Simulation summary

WC gives a (100)-oriented GaIn₂NAs₂ surface (space group Imm2) (7.8 Å slab) a theoretical band gap of 0.8 eV.
r2SCAN predicts that a (101̄0)-oriented PdCo surface (space group P3̄m1) (4.5 Å slab) (remark: doubtful: it includes the strain energy of another functional's geometry) has a surface formation energy of 1.7 J/m2.